Simulation summary

(100) CuTi2H2 surface (I4/mmm), film 7.8 angstroms in thickness by r²SCAN+rVV10 -> workfunction 3.89 eV